DFT results

At the r2SCAN ΔSCF on r2SCAN+rVV10 geometries level, a C atom (in C3H7ClSi; bonded to 3 H and C) of the adsorbed product of the step O-Si(nPr)Cl2* + H → O-Si(nPr)Cl* + HCl (earlier: Si(nPr)Cl3 binds at O-H and loses Cl as HCl) on OH-terminated α-cristobalite SiO2(101) bearing 4.9 single Si–OH groups per square nanometer (surface coverage 0.61 nm⁻²) (remark: its lab check passed, but had no case like this; the product may have lower forms) shows a C 1s BE (vs. E_vac of the adsorbate-free surface, one-point calibration to experiment) of 290.12 eV.